DFT results

Mg5Zn [P-6m2]
functional: PBEsol
formation energy per atom: 0.01 eV/atom

RbNa2TaSe4 [I-42m]
functional: vdW-DF3-opt2
remark: doubtful: it includes the strain energy of another functional's geometry
formation energy per atom: -1.06 eV/atom

Ga3Al3P4Sb2 [Pmm2]
functional: PBEsol
formation energy per atom: -0.33 eV/atom

Ta5ZrC3 [P3m1]
functional: MACE-MPA-0 (machine-learned potential)
formation energy per atom: -0.61 eV/atom

Ag3Y6Al2In [Immm]
functional: r2SCAN
formation energy per atom: -0.44 eV/atom

NiAuTe [F-43m]
functional: HSE06
formation energy per atom: -0.02 eV/atom

CoRh2Pd [I-4m2]
functional: AM05
remark: doubtful: it includes the strain energy of another functional's geometry
formation energy per atom: 0.14 eV/atom

Mg3Ag2In [P4/mmm]
functional: PBEsol
formation energy per atom: -0.20 eV/atom